Calculated properties

InAl2As2Sb in P3m1 / r²SCAN / a: 4.200 Å / c-axis length: 20.95 Å
TiPtPdAu in I-4m2 / r²SCAN / a: 3.976 Å / c-axis length: 7.838 Å / mass density: 14.64 g/cm^3 / nearest-neighbor distance averaged over all atoms: 2.792 Å / smallest interatomic separation: 2.792 Å
Ba2Ag in P31m, Zn substitutional on Ag (site 1 of 2), 1/9 substitution / r²SCAN / a: 9.058 Å / c-axis length: 5.356 Å / average nearest-neighbor distance at the 9-coordinate dopant site: 3.601 Å / relative change in volume per atom: -0.150 %
ordered HgS0.5Te0.5 in I-42d / r²SCAN / a: 6.259 Å / c-axis length: 12.43 Å
SnGe3Se3Te in Cm / r²SCAN / a: 14.79 Å / lattice constant b: 4.065 Å / c-axis length: 6.991 Å / mass density: 5.592 g/cm^3 / nearest-neighbor distance averaged over all atoms: 2.663 Å / β (conventional cell): 97.99 °
W2B in I4/mcm, Hf substitutional on W, 1/16 substitution / r²SCAN / a: 5.584 Å / c-axis length: 4.783 Å / average nearest-neighbor distance at the 15-coordinate dopant site: 2.801 Å / relative change in volume per atom: 1.335 %
Ta2RhC in R-3m, vanadium substitutional on Ta, 1/14 substitution / r²SCAN / a: 3.052 Å / c-axis length: 20.31 Å / average nearest-neighbor distance at the 3-coordinate dopant site: 2.045 Å / relative change in volume per atom: -1.148 %
Nb2Mn3Al in P6_3/mmc, Ta substitutional on Nb, 1/12 substitution / GGA-PBEsol / a: 4.818 Å / c-axis length: 7.964 Å / average nearest-neighbor distance at the 16-coordinate dopant site: 2.860 Å / relative change in volume per atom: -0.042 %